DFT results

Calculations on an isolated pair of neutral Zr and I atoms (lowest electronic state found, classical scattering by the repulsive part of the potential, I striking Zr at rest, by laboratory energy) with scalar-relativistic r2SCAN (remark: not checked against measurements) yield a nuclear stopping cross section at 239 eV of 674 eV Å², a nuclear stopping cross section at 717 eV of 1240 eV Å², a nuclear stopping cross section at 2391 eV of 2220 eV Å² and a nuclear stopping cross section at 7173 eV of 3570 eV Å².
With scalar-relativistic r2SCAN, we obtain for an isolated pair of neutral Kr and Sr atoms (lowest electronic state found, classical scattering by the repulsive part of the potential, Kr striking Sr at rest, by laboratory energy) (remark: not checked against measurements) a nuclear stopping cross section at 196 eV of 517 eV Å², a nuclear stopping cross section at 587 eV of 897 eV Å², a nuclear stopping cross section at 1956 eV of 1510 eV Å² and a nuclear stopping cross section at 5869 eV of 2380 eV Å².
With scalar-relativistic r2SCAN, we obtain for a free pair of neutral nitrogen and calcium atoms (nitrogen projectile, calcium target at rest, energies in the laboratory system, classical scattering by the repulsive branch of the lowest state identified) (remark: not checked against measurements) a nuclear stopping cross section at 135 eV of 104 eV Å².
Calculations on a free pair of neutral chromium and rubidium atoms (chromium projectile, rubidium target at rest, energies in the laboratory system, classical scattering by the repulsive branch of the lowest state identified) with scalar-relativistic r2SCAN (remark: not checked against measurements) yield a nuclear stopping cross section at 161 eV of 305 eV Å², a nuclear stopping cross section at 483 eV of 556 eV Å², a nuclear stopping cross section at 1608 eV of 980 eV Å² and a nuclear stopping cross section at 4825 eV of 1450 eV Å².
Calculations on a free pair of neutral chlorine and gallium atoms (gallium projectile, chlorine target at rest, energies in the laboratory system, classical scattering by the repulsive branch of the lowest state identified) with scalar-relativistic r2SCAN (remark: not checked against measurements) yield a nuclear stopping cross section at 297 eV of 443 eV Å², a nuclear stopping cross section at 890 eV of 772 eV Å², a nuclear stopping cross section at 2967 eV of 1340 eV Å² and a nuclear stopping cross section at 8900 eV of 1920 eV Å².
With scalar-relativistic r2SCAN, we obtain for a free pair of neutral boron and iron atoms (boron projectile, iron target at rest, energies in the laboratory system, classical scattering by the repulsive branch of the lowest state identified) (remark: not checked against measurements) a nuclear stopping cross section at 119 eV of 55.8 eV Å², a nuclear stopping cross section at 358 eV of 95.3 eV Å², a nuclear stopping cross section at 1194 eV of 140 eV Å² and a nuclear stopping cross section at 3581 eV of 169 eV Å².
With scalar-relativistic r2SCAN, we obtain for a free pair of neutral magnesium and calcium atoms (calcium projectile, magnesium target at rest, energies in the laboratory system, classical scattering by the repulsive branch of the lowest state identified) (remark: not checked against measurements) a nuclear stopping cross section at 265 eV of 402 eV Å², a nuclear stopping cross section at 795 eV of 607 eV Å², a nuclear stopping cross section at 2649 eV of 899 eV Å² and a nuclear stopping cross section at 7947 eV of 1140 eV Å².
With scalar-relativistic r2SCAN, we obtain for a free pair of neutral silicon and argon atoms (argon projectile, silicon target at rest, energies in the laboratory system, classical scattering by the repulsive branch of the lowest state identified) (remark: not checked against measurements) a nuclear stopping cross section at 242 eV of 394 eV Å², a nuclear stopping cross section at 727 eV of 625 eV Å², a nuclear stopping cross section at 2422 eV of 900 eV Å² and a nuclear stopping cross section at 7267 eV of 1140 eV Å².
Calculations on an isolated pair of neutral V and Sr atoms (lowest electronic state found, classical scattering by the repulsive part of the potential, Sr striking V at rest, by laboratory energy) with scalar-relativistic r2SCAN (remark: not checked against measurements) yield a nuclear stopping cross section at 272 eV of 508 eV Å², a nuclear stopping cross section at 816 eV of 935 eV Å², a nuclear stopping cross section at 2720 eV of 1650 eV Å² and a nuclear stopping cross section at 8160 eV of 2420 eV Å².
Calculations on a free pair of neutral potassium and gold atoms (gold projectile, potassium target at rest, energies in the laboratory system, classical scattering by the repulsive branch of the lowest state identified) with scalar-relativistic r2SCAN (remark: not checked against measurements) yield a nuclear stopping cross section at 604 eV of 735 eV Å², a nuclear stopping cross section at 1811 eV of 1380 eV Å², a nuclear stopping cross section at 6038 eV of 2540 eV Å² and a nuclear stopping cross section at 18113 eV of 3970 eV Å².
Calculations on a free pair of neutral antimony and bismuth atoms (bismuth projectile, antimony target at rest, energies in the laboratory system, classical scattering by the repulsive branch of the lowest state identified) with scalar-relativistic r2SCAN (remark: not checked against measurements) yield a nuclear stopping cross section at 272 eV of 772 eV Å², a nuclear stopping cross section at 815 eV of 1530 eV Å², a nuclear stopping cross section at 2716 eV of 2980 eV Å² and a nuclear stopping cross section at 8149 eV of 4960 eV Å².
Calculations on an isolated pair of neutral Se and Lu atoms (lowest electronic state found, classical scattering by the repulsive part of the potential, Lu striking Se at rest, by laboratory energy) with scalar-relativistic r2SCAN (remark: not checked against measurements) yield a nuclear stopping cross section at 322 eV of 654 eV Å², a nuclear stopping cross section at 965 eV of 1250 eV Å², a nuclear stopping cross section at 3216 eV of 2340 eV Å² and a nuclear stopping cross section at 9647 eV of 3930 eV Å².
Calculations on a free pair of neutral neon and tungsten atoms (neon projectile, tungsten target at rest, energies in the laboratory system, classical scattering by the repulsive branch of the lowest state identified) with scalar-relativistic r2SCAN (remark: not checked against measurements) yield a nuclear stopping cross section at 111 eV of 65.3 eV Å², a nuclear stopping cross section at 333 eV of 116 eV Å², a nuclear stopping cross section at 1110 eV of 204 eV Å² and a nuclear stopping cross section at 3329 eV of 305 eV Å².
With scalar-relativistic r2SCAN, we obtain for a free pair of neutral lithium and potassium atoms (potassium projectile, lithium target at rest, energies in the laboratory system, classical scattering by the repulsive branch of the lowest state identified) (remark: not checked against measurements) a nuclear stopping cross section at 663 eV of 296 eV Å², a nuclear stopping cross section at 1990 eV of 387 eV Å², a nuclear stopping cross section at 6634 eV of 480 eV Å² and a nuclear stopping cross section at 19901 eV of 468 eV Å².
Calculations on a free pair of neutral magnesium and sulfur atoms (magnesium projectile, sulfur target at rest, energies in the laboratory system, classical scattering by the repulsive branch of the lowest state identified) with scalar-relativistic r2SCAN (remark: not checked against measurements) yield a nuclear stopping cross section at 176 eV of 231 eV Å², a nuclear stopping cross section at 527 eV of 370 eV Å², a nuclear stopping cross section at 1758 eV of 572 eV Å² and a nuclear stopping cross section at 5274 eV of 680 eV Å².
With scalar-relativistic r2SCAN, we obtain for a free pair of neutral manganese and zinc atoms (manganese projectile, zinc target at rest, energies in the laboratory system, classical scattering by the repulsive branch of the lowest state identified) (remark: not checked against measurements) a nuclear stopping cross section at 184 eV of 318 eV Å², a nuclear stopping cross section at 552 eV of 572 eV Å², a nuclear stopping cross section at 1840 eV of 990 eV Å² and a nuclear stopping cross section at 5521 eV of 1560 eV Å².
Calculations on a free pair of neutral fluorine and niobium atoms (fluorine projectile, niobium target at rest, energies in the laboratory system, classical scattering by the repulsive branch of the lowest state identified) with scalar-relativistic r2SCAN (remark: not checked against measurements) yield a nuclear stopping cross section at 120 eV of 91.2 eV Å², a nuclear stopping cross section at 361 eV of 168 eV Å², a nuclear stopping cross section at 1204 eV of 287 eV Å² and a nuclear stopping cross section at 3613 eV of 391 eV Å².
Calculations on an isolated pair of neutral Mo and Ir atoms (lowest electronic state found, classical scattering by the repulsive part of the potential, Ir striking Mo at rest, by laboratory energy) with scalar-relativistic r2SCAN (remark: not checked against measurements) yield a nuclear stopping cross section at 300 eV of 643 eV Å², a nuclear stopping cross section at 901 eV of 1320 eV Å², a nuclear stopping cross section at 3003 eV of 2630 eV Å² and a nuclear stopping cross section at 9010 eV of 4430 eV Å².
With scalar-relativistic r2SCAN, we obtain for an isolated pair of neutral P and Os atoms (lowest electronic state found, classical scattering by the repulsive part of the potential, P striking Os at rest, by laboratory energy) (remark: not checked against measurements) a nuclear stopping cross section at 116 eV of 110 eV Å², a nuclear stopping cross section at 349 eV of 208 eV Å², a nuclear stopping cross section at 1163 eV of 369 eV Å² and a nuclear stopping cross section at 3488 eV of 566 eV Å².
Calculations on a free pair of neutral nickel and thallium atoms (nickel projectile, thallium target at rest, energies in the laboratory system, classical scattering by the repulsive branch of the lowest state identified) with scalar-relativistic r2SCAN (remark: not checked against measurements) yield a nuclear stopping cross section at 129 eV of 208 eV Å², a nuclear stopping cross section at 386 eV of 400 eV Å², a nuclear stopping cross section at 1287 eV of 748 eV Å² and a nuclear stopping cross section at 3862 eV of 1250 eV Å².
Calculations on a free pair of neutral beryllium and tungsten atoms (beryllium projectile, tungsten target at rest, energies in the laboratory system, classical scattering by the repulsive branch of the lowest state identified) with scalar-relativistic r2SCAN (remark: not checked against measurements) yield a nuclear stopping cross section at 105 eV of 22.0 eV Å², a nuclear stopping cross section at 315 eV of 37.2 eV Å², a nuclear stopping cross section at 1049 eV of 58.0 eV Å² and a nuclear stopping cross section at 3147 eV of 76.8 eV Å².
With scalar-relativistic r2SCAN, we obtain for a free pair of neutral silver and platinum atoms (platinum projectile, silver target at rest, energies in the laboratory system, classical scattering by the repulsive branch of the lowest state identified) (remark: not checked against measurements) a nuclear stopping cross section at 281 eV of 697 eV Å², a nuclear stopping cross section at 843 eV of 1380 eV Å², a nuclear stopping cross section at 2809 eV of 2670 eV Å² and a nuclear stopping cross section at 8426 eV of 4550 eV Å².
With scalar-relativistic r2SCAN, we obtain for a free pair of neutral cobalt and barium atoms (cobalt projectile, barium target at rest, energies in the laboratory system, classical scattering by the repulsive branch of the lowest state identified) (remark: not checked against measurements) a nuclear stopping cross section at 143 eV of 246 eV Å², a nuclear stopping cross section at 429 eV of 486 eV Å², a nuclear stopping cross section at 1429 eV of 923 eV Å² and a nuclear stopping cross section at 4287 eV of 1470 eV Å².
Calculations on a free pair of neutral sulfur and yttrium atoms (sulfur projectile, yttrium target at rest, energies in the laboratory system, classical scattering by the repulsive branch of the lowest state identified) with scalar-relativistic r2SCAN (remark: not checked against measurements) yield a nuclear stopping cross section at 136 eV of 213 eV Å², a nuclear stopping cross section at 408 eV of 381 eV Å², a nuclear stopping cross section at 1361 eV of 609 eV Å² and a nuclear stopping cross section at 4082 eV of 873 eV Å².